compound & symmetry & system & functional & remark & result \\
\hline
NbRh & P2/m, no. 10 & gold substituting for rhodium (site 2 of 2), 1 in 12 & AM05 & - & density of states within about 0.4 eV of the Fermi energy 0.919 states/eV per atom \\
Nb3Mo3PtAl & R3, no. 146 & mercury substituting for aluminum, 1 in 4 & r²SCAN+SOC & doubtful: it includes the strain energy of another functional's geometry & ΔE_sub 1.56 eV \\
Y2Ni2Sn & - & slab cut parallel to the (100) plane, about 7 Å thick (on the ordered crystal's own axes), with Cu for the outermost Ni & vdW-DF-C09 & - & density of states within about 0.2 eV of the Fermi energy 0.611 states/eV per atom \\
Zr3InCN & P-3m1, no. 164 & neutral zirconium antisite on the indium site, 36-atom cell, from the pure elements & DFT (r2SCAN) & - & E_f 1.26 eV \\
ordered In0.5Ga0.5P0.25As0.75 & Pm, no. 6 & neutral vacancy on the indium sublattice (next to 3 As and 1 P), 32-atom cell & DFT (r2SCAN) & - & mean radial shift ⟨Δr⟩ of the defect's first neighbours (negative if inward) -0.311 angstrom; largest displacement of a host atom 0.494 angstrom \\
ordered Ta0.5Nb1.5S5 & P1, no. 1 & - & hybrid DFT (HSE06) & - & calculated band gap 0.90 eV \\
Zr2Ta3Ge4 & P2_1/c, no. 14 & (100) face, 13.0 Å film & MS-PBEl & - & density of states within about 0.2 eV of the Fermi energy 0.432 states/eV per atom \\
MnFe3Co4Ni8 & Pmm2, no. 25 & copper substituting for nickel (site 1 of 8), 12.5% Cu & DFT (LDA) & - & density of states within about 0.4 eV of the Fermi energy 1.081 states/eV per atom; DOS spin polarization near EF -16.96 %; net spin magnetisation per cell 20.77 Bohr magnetons; maximum atom-resolved spin moment 2.945 Bohr magnetons \\
SrPdIn4 & Cmcm & - & hybrid DFT (HSE06) & - & density of states within about 0.4 eV of the Fermi energy 0.333 states/eV per atom; VRH shear modulus G 28.01 GPa; Hill Young's modulus EH 71.57 GPa; Poisson's ratio (Voigt–Reuss–Hill average) 0.278; longitudinal acoustic velocity (polycrystalline average) 3.534 km s⁻¹; transverse elastic wave velocity in the polycrystal 1.961 km s⁻¹ \\
PdNi3 & P4/mmm & - & mBEEF & - & density of states within about 0.2 eV of the Fermi energy 1.197 states/eV per atom; average band velocity magnitude at EF 2.972 10⁵ m/s; DOS spin polarization near EF -72.67 %; maximum atom-resolved spin moment 0.819 Bohr magnetons \\
CaNi2Ga2 & - & slab cut parallel to the (100) plane, about 8 Å thick, with Eu for the outermost Ca & DFT-PBEsol & - & magnetic moment per atom 0.70 μB per atom \\
K2N2O5 & P1, no. 1 & fluorine substituting for oxygen (site 2 of 5), 1 in 20 & DFT (r2SCAN) & - & ΔE_sub -0.69 eV \\
LaZrNi4Ga2 & P-6m2 & Sn substituting for Ga, 1 in 8 & PET-OMAD-S (machine-learned potential) & - & ΔE_sub 0.06 eV \\
Ti4TaRu3Cu2 & R3m, no. 160 & (11-20) face, 8.7 Å film & hybrid DFT (HSE06) & - & calculated band gap 0.00 eV \\
Mg3Cd3S2Te4 & P1, no. 1 & neutral tellurium antisite on the cadmium site (site 1 of 3), 36-atom cell, from the pure elements & DFT (LDA) & doubtful: it includes the strain energy of another functional's geometry & E_f 2.11 eV \\
WMo9Ge6 & C2 & - & DFT-PBEsol & - & density of states within about 0.4 eV of the Fermi energy 0.681 states/eV per atom \\
IrCo & I4_1/amd, no. 141 & neutral vacancy on the cobalt sublattice, 36-atom cell & DFT (r2SCAN) & - & density of states within about 0.4 eV of the Fermi energy 1.128 states/eV per atom; DOS spin polarization near EF -23.61 %; maximum atom-resolved spin moment 1.863 Bohr magnetons \\
AuAsTe & C2/m, no. 12 & (001) face, 11.8 Å film & v2-sregTM & - & calculated band gap 0.00 eV \\
ordered Cd0.8Mg0.2Se0.1S0.1Te0.8 & P1, no. 1 & - & optPBE-vdW & doubtful: it includes the strain energy of another functional's geometry & ΔH_mix relative to Cd4MgSTe4 (Cm) and Cd4MgSeTe4 (Cm) 0.207 meV per atom \\
In3Bi3S8 & R-3m, no. 166 & - & PET-OMAD-S (machine-learned potential) & doubtful: it relaxed to a cell whose proportions differ from the given one's by over 8% & C44 20.24 GPa; highest phonon frequency at q = 0 for the cell used in the calculation 278.1 cm⁻¹; Poisson's ratio (Voigt–Reuss–Hill average) 0.328; longitudinal acoustic velocity (polycrystalline average) 3.315 km s⁻¹; transverse elastic wave velocity in the polycrystal 1.679 km s⁻¹; Debye temperature ΘD from the average sound velocity 190.6 K \\
Zr2TiN2 & C2/m & neutral N vacancy (next to 2 Ti and 4 Zr), 30-atom cell & DFT (r2SCAN) & - & density of states within about 0.4 eV of the Fermi energy 0.459 states/eV per atom \\
HfNb2Si2 & P4/mbm, no. 127 & (100) face, 10.2 Å film & hybrid DFT (HSE06) & doubtful: it includes the strain energy of another functional's geometry & E_surf 2.90 J/m² \\
Nb6WC2N5 & P1, no. 1 & neutral nitrogen antisite on the carbon site (next to 6 Nb), 28-atom cell & DFT-PBEsol & - & density of states within about 0.4 eV of the Fermi energy 0.248 states/eV per atom \\
Na6OTe2 & P-3m1, no. 164 & (10-10) face, 17.6 Å film & r²SCAN+D4 & - & E_surf 0.46 J/m² \\
Sr2Ag2TeSBr2 & Imma, no. 74 & - & TPSSh & - & calculated band gap 1.50 eV \\
IrCo2Al4 & R-3m, no. 166 & (0001) face, 19.4 Å film & HSE12s & - & density of states within about 0.2 eV of the Fermi energy 0.546 states/eV per atom \\
Tl2BiAsTe4 & P2/m, no. 10 & tin substituting for arsenic, 1 in 4 & N12 & - & ΔE_sub -0.58 eV \\
Ba2CdSe3 & Pnma, no. 62 & gallium substituting for cadmium, 1 in 8 & DFT (r2SCAN) & - & length of lattice vector a 9.256 angstrom; unit-cell parameter b 4.570 angstrom; c-axis lattice parameter 17.98 angstrom; average distance from the dopant site to its 4 nearest neighbors 2.515 angstrom; volumetric strain based on volume per atom -0.030 % \\
MnSnPb & Ima2, no. 46 & - & PBEsol+DMFT & - & maximum long-time d-shell magnetic moment in the paramagnetic phase 2.829 Bohr magnetons; max. d-shell μ_inst 3.163 Bohr magnetons \\
CaY2Au3 & P4/mmm, no. 123 & platinum substituting for gold (14-fold site), 1 in 12 & DFT-PBEsol & - & ΔE_sub -0.49 eV \\
alpha-La2W2O9 & - & bismuth substituting for tungsten (5-fold site), 1 in 4 & PBEsol0 & - & calculated widest band gap in the vicinity of the Fermi level 2.879 eV; calculated energy of the lowest unoccupied state relative to the highest occupied state 2.879 eV; net spin magnetisation per cell 1 Bohr magnetons; maximum atom-resolved spin moment 0.556 Bohr magnetons \\
HfO2 & Pmn2_1, no. 31 & - & hybrid DFT (HSE06) & doubtful: two programs disagree under PBEsol & c-axis lattice parameter 3.766 angstrom; mean distance to the closest neighbouring atom 2.065 angstrom \\